Computed values

Calculations on BVO$_{4}$ in I$\bar{4}$ with r2SCAN (remark: doubtful) yield an electron effective mass m* of 2.71 m0.

With LDA, we obtain for Mo$_{2}$SSe$_{3}$ in Imm2 (+1% biaxial strain parallel to (010)) an electron effective mass m* of 0.60 m0.

With PBEsol, we obtain for AlGa$_{3}$Zn$_{2}$O$_{8}$ in R$\bar{3}$m (+1.5% biaxial strain parallel to (0001)) an electron effective mass m* of 0.25 m0.

With PBEsol, we obtain for LaYCl$_{6}$ in P$\bar{6}$ (+2% biaxial strain parallel to (0001)) an electron effective mass m* of 2.33 m0.

Calculations on GaIn$_{3}$TeSe$_{3}$ in Pm (-2.25% biaxial strain parallel to (001)) with r2SCAN+D3(BJ) yield an electron effective mass m* of 0.15 m0.

Calculations on zirconium titanate in Pmn2$_{1}$ (+2.25% [100]/[010] shear strain) with r2SCAN yield an electron effective mass m* of 1.01 m0.

Calculations on MgHfO3 in P4mm with PBE+D3(BJ) yield an electron effective mass m* of 0.41 m0.

Calculations on titanium disulphide in P6$_{3}$mc (same cell size and shape as SnS$_{2}$) with optB86b-vdW yield an electron effective mass m* of 0.39 m0. In the lab, TiS2 (C6 (CdI2 type), P-3m1) shows an electron mass of 1.5 m_e (9e+20 carriers per cm³, 298 K, n-type, slightly Ti-rich).

Calculations on InSc$_{3}$N$_{4}$ in P2$_{1}$/m with SCAN yield an electron effective mass m* of 0.46 m0.

With PBEsol, we obtain for Mg$_{2}$Li$_{2}$CS in P4mm an electron effective mass m* of 0.21 m0.

With GLLB-SC, we obtain for a sheet of Sb2STe2 an electron effective mass m* of 0.18 m0.

Calculations on Sn$_{3}$Ge$_{3}$N$_{8}$ in R3 (-0.8% biaxial strain parallel to (0001)) with PBE yield an electron effective mass m* of 0.13 m0.

Calculations on YLaSe$_{3}$ in P3m1 with LDA (remark: doubtful) yield an electron effective mass m* of 0.52 m0.

Calculations on BST 50/50 in Fm$\bar{3}$m with PBEsol yield an electron effective mass m* of 0.56 m0.

With PBEsol, we obtain for SiGe in R3m (-1% biaxial strain parallel to (11$\bar{2}$0)) (remark: doubtful: the gap is so narrow that the bands may be inverted) an electron effective mass m* of 0.28 m0.

Calculations on Ge5SiN8 in I-4 with optB88-vdW yield an electron effective mass m* of 0.26 m0.

Calculations on In$_{2}$SrBaO$_{5}$ in Cc (ε = +1.5% along [100], all other strain components zero) with PBE yield an electron effective mass m* of 0.26 m0.

With r2SCAN, we obtain for GaInCu$_{2}$O$_{4}$ in C2/m (under 7.5 GPa) an electron effective mass m* of 0.49 m0.

With SCAN, we obtain for Al$_{4}$InSb$_{5}$ in Cm (remark: doubtful) an electron effective mass m* of 0.23 m0.

Calculations on bismuth(III) iodide in P$\bar{3}$ with PBE+D3(BJ) yield an electron effective mass m* of 0.52 m0.

Calculations on ZrSnGeSi3N8 in R3m with r2SCAN yield an electron effective mass m* of 0.23 m0.

Calculations on InRbS$_{2}$ in I$\bar{4}$2d (under 3 GPa) with PBEsol yield an electron effective mass m* of 0.29 m0.

Calculations on La$_{2}$ScYO$_{6}$ in P2$_{1}$/c with revTPSS yield an electron effective mass m* of 1.49 m0.

Calculations on an isolated sheet of Sb$_{3}$GaSe$_{2}$Te$_{4}$ with PBE (remark: doubtful) yield an electron effective mass m* of 0.57 m0.

Calculations on HfGeSi$_{2}$O$_{8}$ in P222$_{1}$ with r2SCAN yield an electron effective mass m* of 0.46 m0.

Calculations on ZrTiPb$_{2}$O$_{6}$ in Pmm2 with optB88-vdW (remark: doubtful) yield an electron effective mass m* of 1.00 m0.

With PBE, we obtain for SnGe3Si2N8 in Pm an electron effective mass m* of 0.29 m0.

Calculations on CdPbTe2 in P3m1 with PBEsol+D3(BJ) yield an electron effective mass m* of 0.29 m0.

With r2SCAN, we obtain for antifluorite K2Se in Fm-3m (-1.5% biaxial strain in the (001) plane) an electron effective mass m* of 0.34 m0.

With GLLB-SC, we obtain for magnesium ditantalate in P4$_{2}$/mnm (under 16 GPa) an electron effective mass m* of 1.61 m0.

With PBEsol, we obtain for Ag2PbGeSe4 in Ama2 an electron effective mass m* of 0.28 m0.

Calculations on ZnScAlO4 in Imma with PBEsol yield an electron effective mass m* of 0.36 m0.